| compound | system | functional | remark | result |
|---|---|---|---|---|
| hydroxylated m-HfO2(-111) (2.3 terminal OH, 2.3 bridging OH and 2.3 H2O nm⁻²) | reaction O-H* + Si2Cl6 → O-Si(SiCl3)Cl2* + HCl (first ligand exchange; SiCl3 = trichlorosilyl), periodic cell with a 1.31 nm² cross section | r2SCAN+rVV10 | other bonds change too | length of the new Si-O bond in the product 1.58 Å |
| hexafluorobutadiene adsorbed on bare TiN(111), ending in Ti | molecular adsorbate, areal density 1.08 nm⁻² | r2SCAN+rVV10 | the slab's magnetism is unchecked; the slab's magnetism is probably much exaggerated; at best metastable, as a reacted form is lower in r2SCAN+rVV10 | net Bader charge on the adsorbate -0.22 e; work function change on adsorption -1.06 eV; magnitude of the adsorbate's Hirshfeld spin moment 0.19 μB |